## ZnCaTe₂ (R3̄m)
DFT-PBEsol results
lowest optical phonon at the zone centre (negative if imaginary): 65.72 cm⁻¹

## Ge₅C₃ (P3m1)
PET-OMAD-S (machine-learned potential) results
lowest optical phonon at the zone centre (negative if imaginary): 35.11 cm⁻¹

## ordered Ge₀.₅Si₂.₅N₄ (I4̄)
DFT (LDA) results
lowest optical phonon at the zone centre (negative if imaginary): 222.4 cm⁻¹
mean electronic relative permittivity: 4.813
long-wavelength refractive index (mean over directions): 2.194
birefringence (extraordinary less ordinary index): 0.000

## chalcopyrite silver aluminium selenide (I4̄2d), +3% (110) biaxial strain, out-of-plane dimension fixed
PBE+D3(BJ) results
lowest optical phonon at the zone centre (negative if imaginary): 28.60 cm⁻¹

## ordered PbSe₀.₅Te₀.₅ (R3̄m), +1% (0001) biaxial strain
DFT-PBE results
lowest optical phonon at the zone centre (negative if imaginary): 10.33 cm⁻¹

## AgSbSeTe (P3m1), +2% (0001) biaxial strain
MACE-MPA-0 (machine-learned potential) results
lowest optical phonon at the zone centre (negative if imaginary): 38.75 cm⁻¹

## Zr₅SiN₈ (I4̄)
PET-MAD-S 1.6 (machine-learned potential) results
lowest optical phonon at the zone centre (negative if imaginary): -56.05 cm⁻¹

## Tl₉ScLu₂ (P3̄m1)
PET-MAD-S 1.6 (machine-learned potential) results
lowest optical phonon at the zone centre (negative if imaginary): 27.35 cm⁻¹